Simulation summary

crystal	method	remark	result
single Ir atom on free-standing graphene with a six-atom vacancy (one ring removed) whose 6 edge atoms are each terminated by one H	RPBE on r2SCAN+rVV10 geometries	the same calculation in r2SCAN+rVV10 missed its lab check	transition-state energy for penetration relative to the free atom -1.13 eV; ΔE_TS for passing through the sheet (ref. adatom on pristine sheet) -0.48 eV
one chromium atom on an unsupported 1H-NbS2 monolayer with a pair of sulfur vacancies stacked directly above one another in the two faces	rev-vdW-DF2	the same calculation in r2SCAN+rVV10 missed its lab check	transition-state energy for penetration relative to the free atom -1.62 eV; energy change on moving one Cr atom from the bulk to the transition state for crossing the sheet 2.72 eV; ΔE_TS for passing through the sheet (ref. adatom on pristine sheet) 2.41 eV